First-principles data

optB88-vdW//rev-vdW-DF2 gives SiH2N(CH3)2/MoSi2(10-11) (hexagonal phase, Si termination) (remark: the same calculation in rev-vdW-DF2 missed its lab check; the surface itself rearranges; some starts fell apart, so it may be short-lived) an E_f (vs. CH4(g), NH3(g), SiH4(g), H2(g)) of 0.18 eV.

rev-vdW-DF2 predicts that CH3CNCH2(ads) on IrAl(110) with Al/Ir termination (remark: this method missed its lab check) has a formation energy w.r.t. CH4(g) + NH3(g) + H2(g) of 3.11 eV.

HSE06 (relaxed in HSE06) gives interstitial O in amorphous In-Ga-Zn oxide (In:Ga:Zn = 5:1:6) (at a site where it rests at charge 0 as a peroxide ion, with O bonded to Zn at 2.15 Å, In at 2.26 Å, Zn at 2.45 Å, and O bonded to Zn at 2.01 Å, In at 2.23 Å, Ga at 2.32 Å, Fermi level at the conduction band minimum, against ½O2) (remark: a learned potential made the glass; not checked against measurements, and a related check on crystals missed; one site in one model; includes a lasting rearrangement of the glass) an energy of formation for charge state -1 of 0.90 eV.

r2SCAN+rVV10//rev-vdW-DF2 predicts that the CHCO adsorbate on Ru(0001) (remark: the same calculation in rev-vdW-DF2 missed its lab check) has a formation energy w.r.t. CH4(g) + H2O(g) + H2(g) of 2.25 eV.

r2SCAN+rVV10//rev-vdW-DF2 predicts that SiClOC(CH3)(CHC(CH3)(O)) adsorbed on Ni/Si-terminated NiSi(010) (axes b < a < c) (remark: the same calculation in rev-vdW-DF2 missed its lab check) has an E_f vs. CH4(g), H2O(g), SiH4(g), HCl(g) and H2(g) of 1.12 eV.

DD-PBE0 gives one added water molecule (whole or as two hydroxyls) in amorphous In-Zn oxide (In:Zn = 5:1) (at a site beside a void where it rests at charge 0 as two hydroxyls, with O bonded to Zn at 2.01 Å, Zn at 2.06 Å, In at 2.16 Å, and O bonded to In at 2.25 Å, In at 2.27 Å, In at 2.28 Å, Fermi level at the conduction band minimum, against water vapour) (remark: a learned potential made the glass; not checked against measurements, and a related check on crystals missed; without dispersion; one site in one model; includes a lasting rearrangement of the glass) an energy of formation for charge state 0 of -1.30 eV.

RPBE//rev-vdW-DF2 predicts that the IrI adsorbate on Ir(111) (remark: the same calculation in rev-vdW-DF2 missed its lab check) has a formation energy relative to Ir(s), HI(g) and H2(g) of -0.20 eV.

HSE gives H_i in a-In-Ga-Zn-O (In:Ga:Zn = 1:1:2) (mean over 3 sites with 1 In + 1 Ga around the hydroxyl's O, Fermi level at the conduction band minimum, against ½H2) (remark: a learned potential made the glass; not checked against measurements) an energy of formation for charge state +1 of -0.80 eV.

optB88-vdW//rev-vdW-DF2 gives Si(CH3)2(N(C(CH3)(NCH(CH3)2))(CH(CH3)2)) adsorbed on Cu(111) (remark: the same calculation in rev-vdW-DF2 missed its lab check) an E_f (vs. CH4(g), NH3(g), SiH4(g), H2(g)) of 5.55 eV.

rev-vdW-DF2 gives Mo(CH2CHCHCH2)(CH2CHCCH2) adsorbed on Mo(110) (remark: this method missed its lab check) a formation energy relative to Mo(s), CH4(g) and H2(g) of 5.32 eV.

HSE06 (relaxed in HSE06) gives an interstitial N2 molecule in amorphous In-Ga-Zn oxide (In:Ga:Zn = 4:2:3) (at a site beside a void where it rests at charge 0 as an N2 molecule, with N bonded to Zn at 2.23 Å, and N bonded to Zn at 2.36 Å, Fermi level at the conduction band minimum, against N2 gas) (remark: a learned potential made the glass; not checked against measurements; without dispersion; one site in one model) an energy of formation for charge state 0 of 1.79 eV.

optB88-vdW//rev-vdW-DF2 predicts that CH3C(CH)NC(CH3)N(ads) on NiAl(110) with Al/Ni termination (remark: the same calculation in rev-vdW-DF2 missed its lab check) has a formation energy w.r.t. CH4(g) + NH3(g) + H2(g) of 4.94 eV.

HISS gives a single N-for-O substitution in an amorphous oxide with cation composition In:Ga:Zn = 2:1:2 (at an O site originally bonded to Zn at 1.88 Å, Ga at 2.07 Å, In at 2.16 Å, In at 2.34 Å, Fermi level at the conduction band minimum, against ½N2 and ½O2) (remark: a learned potential made the glass; not checked against measurements, and a related check on crystals missed; one site in one model) an energy of formation for charge state +1 of 5.90 eV and an energy of formation for charge state -1 of 3.73 eV.

RPBE//rev-vdW-DF2 predicts that the CH2CH2CHC adsorbate on Rh(211) (remark: the same calculation in rev-vdW-DF2 missed its lab check) has a formation energy ΔEf with respect to gaseous CH4 and H2 of 4.47 eV.

rev-vdW-DF2 predicts that CH3CH(CH3)NC(CH3)(O)NCH(CH3)CH3 adsorbed on Co(0001) (remark: this method missed its lab check) has an E_f (vs. CH4(g), NH3(g), H2O(g), H2(g)) of 6.53 eV.

HSE gives N on O's site in amorphous In-Ga-Zn oxide (In:Ga:Zn = 3:1:1) (at an O site originally bonded to Ga at 1.85 Å, Ga at 1.95 Å, In at 2.16 Å, Fermi level at the conduction band minimum, against ½N2 and ½O2) (remark: a learned potential made the glass; not checked against measurements, and a related check on crystals missed; one site in one model) an energy of formation for charge state +1 of 4.25 eV and an energy of formation for charge state -1 of 4.53 eV.

r²SCAN gives a single Cl-for-O substitution in an amorphous oxide with cation composition In:Ga:Zn = 1:2:1 (at an O site originally bonded to Ga at 1.85 Å, Zn at 1.94 Å, In at 2.27 Å, Fermi level at the conduction band minimum, against ½Cl2 and ½O2) (remark: a learned potential made the glass; not checked against measurements; one site in one model) an energy of formation for charge state +1 of 0.92 eV.

HISS gives N on O's site in amorphous InGaZnO4 (at an O site originally bonded to Ga at 1.83 Å, Zn at 1.93 Å, Zn at 1.96 Å, Fermi level at the conduction band minimum, against ½N2 and ½O2) (remark: a learned potential made the glass; not checked against measurements, and a related check on crystals missed; a single hole may be bound too weakly; one site in one model) an energy of formation for charge state 0 of 4.44 eV.

r2SCAN+rVV10//rev-vdW-DF2 gives SiH2N(CH3)2(ads) on Ti5Si3(0001) with Si/Ti termination (remark: the same calculation in rev-vdW-DF2 missed its lab check; run without spin, with rev-vdW-DF2's change with spin added; the program warned about an electronic state) an E_f (vs. CH4(g), NH3(g), SiH4(g), H2(g)) of -1.19 eV.

r²SCAN gives F_i in a-In-Ga-Zn-O (In:Ga:Zn = 2:1:1) (at a site where it rests at charge -1 as a fluoride ion, with F bonded to In at 2.14 Å, In at 2.22 Å, Fermi level at the conduction band minimum, against ½F2) (remark: a learned potential made the glass; not checked against measurements; one site in one model) an energy of formation for charge state -1 of -3.33 eV.

RPBE//rev-vdW-DF2 gives SiBr2Cl* on Si-terminated TaSi2(10-12) (remark: the same calculation in rev-vdW-DF2 missed its lab check; some starts fell apart, so it may be short-lived) an E_f (vs. HCl(g), SiH4(g), HBr(g), H2(g)) of -2.16 eV.

RPBE//rev-vdW-DF2 gives CHC adsorbed on Al-terminated Al3Ta(110) (remark: the same calculation in rev-vdW-DF2 missed its lab check) a formation energy ΔEf with respect to gaseous CH4 and H2 of 3.83 eV.

r²SCAN predicts that interstitial F in amorphous Ga-Zn oxide (Ga:Zn = 2:1) (at a site where it rests at charge -1 as a fluoride ion, with F bonded to Zn at 1.97 Å, Zn at 2.03 Å, Zn at 2.48 Å, Fermi level at the conduction band minimum, against ½F2) (remark: a learned potential made the glass; not checked against measurements; one site in one model) has an energy of formation for charge state -1 of -3.61 eV.

RPBE//rev-vdW-DF2 predicts that C2 adsorbed on Sc/Si-terminated ScSi(010) (axes c < a < b) (remark: the same calculation in rev-vdW-DF2 missed its lab check) has a formation energy ΔEf with respect to gaseous CH4 and H2 of 3.73 eV.